Simulation summary

Rb2ScAgBr6 (Fm-3m), +4.5% biaxial strain in the (111) plane by HSE06 → computed lowest direct band-gap energy E<sub>dir</sub> 4.179 eV
ordered Al<sub>0.5</sub>Ga<sub>0.5</sub>P<sub>0.5</sub>Sb<sub>0.5</sub> (No. 6), keeping the AlGaPAs lattice by HSE06@PBE → computed lowest direct band-gap energy E<sub>dir</sub> 0.889 eV
Ge<sub>4</sub>Si<sub>7</sub>Sn (No. 8) by r2SCAN+rVV10+SOC → computed lowest direct band-gap energy E<sub>dir</sub> 0.162 eV
Ga3AlPAs3 (Pm) by MS2 → computed lowest direct band-gap energy E<sub>dir</sub> 1.519 eV